Simulation summary

formula, symmetry, functional, result
trigonal NiS₁₄Si₂Y₆, "P3, no. 143", r2SCAN and PBEsol+U, single-crystal elastic constant C15 -0.8 GPa
Cs2CdV2O6Cl2, Cm, r²SCAN, single-crystal elastic constant C46 -0.5 GPa
orthorhombic CsHoS₄Si, "P2₁2₁2₁, no. 19", r2SCAN+rVV10 and r2SCAN, single-crystal elastic constant C11 60.1 GPa; single-crystal elastic constant C12 16.6 GPa; single-crystal elastic constant C13 11.0 GPa; single-crystal elastic constant C22 77.6 GPa; single-crystal elastic constant C23 11.7 GPa; single-crystal elastic constant C33 51.8 GPa
tetragonal ordered Cd₀.₅Zn₀.₅Se, "P4̄m2, no. 115", r2SCAN+rVV10 and r2SCAN, single-crystal elastic constant C11 93.5 GPa; single-crystal elastic constant C12 33.6 GPa; single-crystal elastic constant C13 52.8 GPa; single-crystal elastic constant C33 80.0 GPa; single-crystal elastic constant C44 27.9 GPa; single-crystal elastic constant C66 11.7 GPa
rhombohedral CaO₆TeZn₂, "R3, no. 146", r²SCAN, single-crystal elastic constant C15 19.3 GPa
Al8SiO14, Pmc21, r²SCAN, single-crystal elastic constant C11 366 GPa; single-crystal elastic constant C12 99.4 GPa; single-crystal elastic constant C13 73.9 GPa; single-crystal elastic constant C22 152 GPa; single-crystal elastic constant C23 68.3 GPa; single-crystal elastic constant C33 198 GPa
Bi2CuMnO6, C2, r2SCAN+U and HSE06, single-crystal elastic constant C46 -3.5 GPa
orthorhombic N₅Si₃Y, "P2₁2₁2₁, no. 19", r²SCAN, single-crystal elastic constant C44 99.1 GPa; single-crystal elastic constant C55 98.8 GPa; single-crystal elastic constant C66 113 GPa